{"formula": "hexagonal diamond silicon", "sg": "P6₃/mmc, #194", "case": "-0.5% equibiaxial strain in (101̄0)", "experiment": "unstrained Si (Fd-3m): hole mass 0.49 m_e (300 K)", "xc": "GGA-PBEsol", "remark": "doubtful: the gap is so narrow that the bands may be inverted", "direction-averaged hole mass mh (harmonic mean) [m_0]": 0.264}
{"formula": "WZrO₅", "sg": "I4mm, #107", "xc": "GGA-PBE", "remark": "doubtful", "direction-averaged hole mass mh (harmonic mean) [m_0]": 1.574}
{"formula": "Na2ZnSnO4", "sg": "P1", "xc": "DFT-LDA", "remark": "doubtful", "direction-averaged hole mass mh (harmonic mean) [m_0]": 1.889}
{"formula": "Ti₂LaKO₆", "sg": "P4/mmm, #123", "xc": "DFT-LDA", "remark": "doubtful", "direction-averaged hole mass mh (harmonic mean) [m_0]": 1.165}
{"formula": "AlSc₄BN₆", "sg": "P3m1, #156", "xc": "r2SCAN meta-GGA", "direction-averaged hole mass mh (harmonic mean) [m_0]": 4.692}
{"formula": "rhombohedral KNbO3", "sg": "R3m", "case": "+1% uniaxial strain along [11-20]", "xc": "GGA-PBE", "remark": "doubtful", "direction-averaged hole mass mh (harmonic mean) [m_0]": 1.644}
{"formula": "ZnLu₂S₄", "sg": "Fd3̄m, #227", "xc": "GGA-PBE", "direction-averaged hole mass mh (harmonic mean) [m_0]": 0.452, "polycrystalline shear modulus in the Voigt-Reuss-Hill approximation [GPa]": 32.10, "Hill-averaged Young's modulus [GPa]": 83.56, "elastic stiffness coefficient c11 [GPa]": 104.2, "elastic stiffness coefficient c12 [GPa]": 53.07, "elastic stiffness coefficient c44 [GPa]": 37.38}
{"formula": "MgSnSeTe", "sg": "R3m, #160", "xc": "DFT-LDA", "remark": "doubtful: the gap is so narrow that the bands may be inverted", "direction-averaged hole mass mh (harmonic mean) [m_0]": 0.174}
{"formula": "SnGe₂N₄", "sg": "R3m, #160", "case": "[11̄00]–[112̄0] shear strain: +1.2%", "xc": "GGA-PBEsol", "remark": "doubtful", "direction-averaged hole mass mh (harmonic mean) [m_0]": 1.141}
{"formula": "rock salt cesium chloride", "xc": "DFT-LDA", "direction-averaged hole mass mh (harmonic mean) [m_0]": 1.487}
{"formula": "Al5Sb3Bi2", "sg": "R3m", "xc": "GGA-PBE", "direction-averaged hole mass mh (harmonic mean) [m_0]": 0.066}
{"formula": "ordered W₀.₅Mo₀.₅SeTe", "sg": "P3m1, #156", "case": "-1.5% equibiaxial strain in (0001)", "xc": "optB88-vdW", "direction-averaged hole mass mh (harmonic mean) [m_0]": 1.192, "strain energy [meV/atom]": 6.316, "mean in-plane stress σ∥ (positive = tensile) [GPa]": -2.716}